First-principles data

According to DFT-HSE06, CuMnTeO6 [P42nm] has a highest magnetic moment on any atom of 2.64 μ_B and a magnetisation μ_0M of 0.25 T.

According to r²SCAN+rVV10, AlAs2Cs2K [Immm] has a formation enthalpy of -0.6 eV atom⁻¹.